Calculated properties

gas-phase dissociative attachment (e + SbH2(SH) → SH⁻ + SbH2) by B2GP-PLYP-D3(BJ)//ωB97X-D3(BJ) (remark: not checked against measurements) => thermodynamic threshold (T = 0 K) 0.29 eV
CF3CF⁻ + H dissociation channel of electron attachment to an isolated CF3CHF molecule, parent molecule: 1,2,2,2-tetrafluoroethyl radical by CCSD(T)//ωB97X-D3(BJ) (remark: not checked against measurements) => thermodynamic threshold (T = 0 K) 2.28 eV
gas-phase ion-pair formation e⁻ + Ga(allyl)2 → Ga(allyl)⁺ + allyl⁻ + e⁻ by CCSD(T)//ωB97X-D3(BJ) (remark: not checked against measurements) => thermodynamic threshold (T = 0 K) 7.52 eV
the gas-phase ion-pair formation e⁻ + ZnCl(NEtMe) → ZnCl⁻ + NEtMe⁺ (rearranged) + e⁻ by r2SCAN-D4//ωB97X-D3(BJ) (remark: not checked against measurements) => thermodynamic threshold (T = 0 K) 6.01 eV
Cl⁻ + SiI⁺ ion-pair channel of gas-phase SiClI under electron impact by r2SCAN-D4//ωB97X-D3(BJ) (remark: not checked against measurements) => thermodynamic threshold (T = 0 K) 8.06 eV
gas-phase dissociative ionization e⁻ + SiMe3(NEtMe) → SiMe3 + NEtMe⁺ (rearranged) + 2 e⁻ by B2GP-PLYP-D3(BJ)//ωB97X-D3(BJ) (remark: not checked against measurements) => thermodynamic threshold (T = 0 K) 9.18 eV
I⁻ + CH2I⁺ ion-pair channel of gas-phase CH2I2 under electron impact by PBE0-D3(BJ)//ωB97X-D3(BJ) (remark: not checked against measurements) => thermodynamic threshold (T = 0 K) 7.62 eV
electron-attachment-induced CO loss from gas-phase RuH(CO)3 giving RuH(CO)2⁻ by r2SCAN-D4//ωB97X-D3(BJ) (remark: not checked against measurements) => thermodynamic threshold (T = 0 K) -0.02 eV
gas-phase dissociative ionization e⁻ + ZnCl2(NCMe) → ZnCl(NCMe)⁺ + Cl + 2 e⁻, NCMe: acetonitrile by r2SCAN-D4//ωB97X-D3(BJ) (remark: not checked against measurements) => thermodynamic threshold (T = 0 K) 10.42 eV
O⁻ + CuO⁺ ion-pair channel of gas-phase CuO2 under electron impact by CCSD(T)//ωB97X-D3(BJ) (remark: not checked against measurements; a ground state's spin is unsure) => thermodynamic threshold (T = 0 K) 10.42 eV
gas-phase dissociative electron attachment e⁻ + TaF4(SMe) → TaF3(SMe) + F⁻ by B2GP-PLYP-D3(BJ)//ωB97X-D3(BJ) (remark: not checked against measurements) => thermodynamic threshold (T = 0 K) 2.64 eV
dissociative ionization of gaseous RhCl2Br into RhClBr + Cl⁺ + 2 e⁻ by electron impact by ωB97M-V//ωB97X-D3(BJ) (remark: not checked against measurements; a ground state's spin is unsure) => thermodynamic threshold (T = 0 K) 15.01 eV